Computed values

| Formula | Case | Method | Remark | Result |
|---|---|---|---|---|
| interstitial H in a stack of orthorhombic Hf0.5Zr0.5O2 between W(001) electrodes with 6.0 more O per nm² | in the electrode's outer plane at interface 1, 7.5×10¹³ per cm² | PBEsol | one site in one model; not checked against measurements | defect formation energy at the electrode Fermi level, referenced to H2 molecules -0.43 eV |
| substitutional lanthanum on the hafnium site in an orthorhombic Hf0.5Zr0.5O2 capacitor with TiN(111) top and bottom electrodes | o-phase Hf0.5Zr0.5O2, distance to outer electrode plane 7.7 Å (interface 2), site CN = 7 (O), 6.3×10¹³ cm⁻² | HSE06 | one site in one model; run without spin; a hybrid's energy for a metal is a doubtful reference; not checked against measurements | formation energy for an electron chemical potential equal to the electrode Fermi level, using double-hcp La and hcp Hf as elemental references -0.10 eV |
| Al_Hf in the Ti3AlC(001)–m-HfO2(001)–Ti3AlC(001) capacitor stack | 2.8 Å from the electrode's outer plane at interface 1, at a site bonded to 6 O, 7.5×10¹³ per cm² | LAK | one site in one model; far spins add noise; not checked against measurements | E^f with the electron chemical potential at the electrode Fermi level, referred to elemental fcc Al and hcp Hf 0.75 eV |
| Y_Al in the TiN(001)/a-Al2O3/TiN(001) stack with 5.2 excess O per nm² | 3.6 Å from the electrode's outer plane at interface 1, in the amorphous Al2O3, at a site bonded to 1 N + 5 O, 8.6×10¹³ per cm² | LAK | one site in one model; the defect moves or rebonds away from this site; includes a wider rearrangement of the stack; not checked against measurements | formation energy at the electrode's Fermi level (against hcp Y and fcc Al) -2.54 eV |
| F_O in a stack of (010)-oriented m-HfO2 between (001)-oriented TiN electrodes with an O excess of 7.5 nm⁻² | in the m-HfO2 dielectric, 10.0 Å from the terminating plane of the electrode at interface 1, first shell of 3 Hf, density per area 9.4×10¹³ cm⁻² | r2SCAN | one site in one model; not checked against measurements | E_f at the electrode's EF (F2 and O2 molecule references) -0.21 eV |
| substitutional N_O in the a-Al2O3-based stack between Mo(110) electrodes, O excess 6.2 nm⁻² | 1.0 angstrom from the electrode's outer atomic plane at interface no. 1, bonding partners 1 Al and 3 Mo, 8.9×10¹³ per square centimetre | PBEsol | one site in one model; the defect moves or rebonds away from this site; includes a wider rearrangement of the stack; not checked against measurements | E_f at the electrode's EF (N2 and O2 molecule references) 2.01 eV |
| interstitial O in a stack of amorphous ZrO2 sandwiched between TiN(001) electrodes | in the electrode, 3.2 Å from interface 1, 8.6×10¹³ cm⁻² | LAK | one site in one model; not checked against measurements | defect formation energy at the electrode Fermi level, referenced to O2 molecules 1.96 eV |
| O_i in an amorphous-HfO2 stack bounded by W(110) electrodes, with 6.2 more O atoms per nm² | 1.4 Å from the terminating plane of the electrode at interface 2, density per area 8.8×10¹³ cm⁻² | PBEsol | one site in one model; not checked against measurements | defect formation energy at the electrode Fermi level, referenced to O2 molecules -4.17 eV |
| interstitial F atom in a stack of amorphous SiO2 between two Mo(110) electrodes, with 1.8 excess O atoms per nm² | 1.7 Å from the terminating plane of the electrode at interface 1, density per area 8.9×10¹³ cm⁻² | LAK | one site in one model; includes a wider rearrangement of the stack; not checked against measurements | defect formation energy at the electrode Fermi level, referenced to F2 molecules -4.44 eV |
| interstitial O in a stack of amorphous HfO2 between TaN(001) electrodes with 4.8 more O per nm² | 2.2 Å from the electrode's outer plane at interface 1, 8.0×10¹³ per cm² | LAK | one site in one model; not checked against measurements | defect formation energy at the electrode Fermi level, referenced to O2 molecules -3.38 eV |
| O vacancy in a stack of amorphous HfO2 and amorphous SiO2 between TiN(001) electrodes with 1.7 more O per nm² | 6.5 Å from the electrode's outer plane at interface 2 (with the amorphous SiO2), in the amorphous SiO2, at a site bonded to 2 Si, 8.6×10¹³ per cm² | LAK | one site in one model; includes a wider rearrangement of the stack; not checked against measurements | defect formation energy at the electrode Fermi level, referenced to O2 molecules 5.06 eV; O scavenging energy, site to electrode interstitial (negative if favorable) 6.80 eV; energy to transfer this site's O onto an already vacant N site of the electrode (negative if energetically favourable) 0.58 eV; O transfer energy from this site to the nearer interface (negative = favourable) 2.30 eV |